Computed values

With r²SCAN+rVV10, we obtain for orthorhombic potassium calcium bromide (KCaBr3) (Pnma) an a-axis electron effective mass of 0.33 mₑ, an electron effective mass along [010] of 0.39 mₑ and a c-axis electron effective mass of 0.40 mₑ.
Calculations on monoclinic C6H8N2O6 (C2/c) with r²SCAN+rVV10 yield an electron effective mass along [010] of 3.8 mₑ, an electron effective mass m* along a direction tilted 5° from the reciprocal axis a* of 6.3 mₑ and an effective mass of electrons at an angle of 5° to the crystallographic c axis of 7.1 mₑ.
With r²SCAN+rVV10, we obtain for monoclinic RbAgZrTe3 (P2_1/m) an electron effective mass along [010] of 0.30 mₑ, an electron effective mass along a direction 4° from [100] of 1.0 mₑ and an electron effective mass at 4° from the normal to the ab plane of 4.2 mₑ.
Calculations on monoclinic Na3ThTi2Te6 (C2/m) with r²SCAN+rVV10 yield an electron effective mass along [010] of 3.0 mₑ, an electron effective mass along a direction 2° from [100] of 3.4 mₑ and an electron effective mass at 2° from the normal to the ab plane of 16 mₑ.
With DFT (r2SCAN), we obtain for tetragonal TlBa2LaF8 (I-4m2) an effective mass of electrons in the (001) plane of 1.2 mₑ and a c-axis electron effective mass of 41 mₑ.
With DFT (r2SCAN), we obtain for monoclinic Cu2HfTeSeS (C2/m) an electron effective mass along [010] of 0.27 mₑ, an electron effective mass along an axis tilted 28 degrees from [101] of 1.2 mₑ and an electron effective mass along an axis tilted 23 degrees from [10−1] of 1.9 mₑ.
Calculations on monoclinic CaGe2Br6 (C2/m) with r²SCAN+rVV10 yield an electron effective mass along [010] of 0.27 mₑ, an electron effective mass along an axis tilted 5 degrees from [101] of 0.78 mₑ and an electron effective mass along an axis tilted 19 degrees from [10−1] of 2.2 mₑ.
Calculations on monoclinic RbLiCaBr4 (P2_1/m) with r²SCAN+rVV10 yield an effective mass of electrons at an angle of 4° to the crystallographic c axis of 0.36 mₑ, an electron effective mass along [010] of 0.39 mₑ and an electron effective mass m* along a direction tilted 4° from the reciprocal axis a* of 0.51 mₑ.
Calculations on C4N2S2BrCl (Pnma) with r²SCAN+rVV10 yield an a-axis electron effective mass of 2.9 mₑ, an electron effective mass along [010] of 7.2 mₑ and a c-axis electron effective mass of 47 mₑ.
Calculations on monoclinic Ca2SiF8 (C2/m) with DFT (r2SCAN) yield an electron effective mass along [010] of 0.50 mₑ, an electron effective mass along an axis tilted 21 degrees from [101] of 0.63 mₑ and an electron effective mass along an axis tilted 19 degrees from [10−1] of 0.72 mₑ.
With r²SCAN+U, we obtain for Mg(VO)2(PO4)2·4H2O (I4/m) an effective mass of electrons in the (001) plane of 5.2 mₑ.
With r²SCAN+U, we obtain for Mn2ThO6 (C2/m) an electron effective mass along [010] of 0.37 mₑ and a c-axis electron effective mass of 5.1 mₑ.
Calculations on monoclinic Mn5Si2O10 (P2_1/c) with r²SCAN+U yield an effective mass of electrons at an angle of 8° to the crystallographic c axis of 8.1 mₑ, an electron effective mass along [010] of 9.3 mₑ and an electron effective mass m* along a direction tilted 8° from the reciprocal axis a* of 17 mₑ.
With r²SCAN+U, we obtain for triclinic Li8FeO6 (P-1) an effective mass of electrons at an angle of 3° to the crystallographic c axis of 3.0 mₑ, an electron effective mass along a direction 2° from [100] of 5.5 mₑ and an effective mass of electrons (3° from the normal to the a–c plane) of 43 mₑ.
With r²SCAN+U, we obtain for Ca2Mn3O8 (C2/m) an electron effective mass along [010] of 0.90 mₑ, an electron effective mass along a direction 3° from [100] of 2.9 mₑ and an electron effective mass at 3° from the normal to the ab plane of 13 mₑ.
Calculations on Na3Ag2SbO6 (C2/m) with DFT (r2SCAN) yield an electron effective mass along [010] of 6.3 mₑ and an a-axis electron effective mass of 10 mₑ.
With r²SCAN+rVV10, we obtain for rhombohedral Ag4CuCl5 (R3m) an effective mass of electrons in the (001) plane of 0.38 mₑ and a c-axis electron effective mass of 0.23 mₑ.
Calculations on monoclinic Cs4PbO3 (P2_1) with r²SCAN+rVV10 yield an a-axis electron effective mass of 1.1 mₑ, an electron effective mass along [010] of 5.3 mₑ and an out-of-plane (⊥ ab) electron effective mass m* of 45 mₑ.
Calculations on tetragonal cadmium telluride (CdTe) (P4_2/mnm) with r²SCAN+rVV10 yield an effective mass of electrons in the (001) plane of 0.12 mₑ and a c-axis electron effective mass of 0.10 mₑ. Experiment gives CdTe (cubic, F-43m) an electron mass of 0.096 m_e. Experiment gives CdTe (zincblende, F-43m) an electron mass of 0.11 m_e (300 K).
With r²SCAN+U, we obtain for triclinic Gd5Mo2O12 (P1) an electron effective mass along an axis tilted 16 degrees from [110] of 4.8 mₑ, an electron effective mass along an axis tilted 12 degrees from [1−10] of 5.3 mₑ and an electron effective mass at 12° from the normal to the ab plane of 12 mₑ.
Calculations on tetragonal Fr2CrF5 (P4/mmm) with r²SCAN+U yield an effective mass of electrons in the (001) plane of 46 mₑ and a c-axis electron effective mass of 0.59 mₑ.
Calculations on AuSbSe (Pca21) with r²SCAN+rVV10 yield a c-axis electron effective mass of 0.16 mₑ, an a-axis electron effective mass of 0.29 mₑ and an electron effective mass along [010] of 0.50 mₑ.
Calculations on trigonal BaRhAsO6 (P312) with DFT (r2SCAN) yield an effective mass of electrons in the (001) plane of 14 mₑ and a c-axis electron effective mass of 6.0 mₑ.
With r²SCAN+rVV10, we obtain for monoclinic C28H32CdO9 (C2) an electron effective mass along [010] of 1.6 mₑ and a c-axis electron effective mass of 6.0 mₑ.